A C atom (bonded to N and 3 C; one of 2 alike) of intact adsorbed Mo(NtBu)2(NMe2)2 on amorphous SiO2 with 4.1 F per nm² (coverage 0.69 per nm²) was studied in HSE06 ΔSCF on r²SCAN+rVV10 geometries (remark: not checked against measurements; one small patch, and a learned potential made the glass; the surface is metastable, as it has a lower form), where its core-level C 1s binding-energy shift (relative to C bonded to N and 3 C in gaseous Mo(NtBu)2(NMe2)2) equals 0.80 eV. Within r²SCAN ΔSCF on r²SCAN+rVV10 geometries, a C atom (bonded to 2 H and 2 C; one of 2 alike) of intact adsorbed Ru(EtCp)2 on amorphous HfO₂ with 6.7 F atoms/nm² (adsorption density 0.84 nm⁻²) (remark: not checked against measurements; one small patch, and a learned potential made the glass; the surface is metastable, as it has a lower form) is found to have a core-level C 1s binding-energy shift (relative to C bonded to 2 H and 2 C in gaseous Ru(EtCp)2) of -0.21 eV, an initial-state part of the C 1s shift (relative to C bonded to 2 H and 2 C in gaseous Ru(EtCp)2) of 0.74 eV and a final-state (screening) part of the C 1s shift (relative to C bonded to 2 H and 2 C in gaseous Ru(EtCp)2) of -0.95 eV.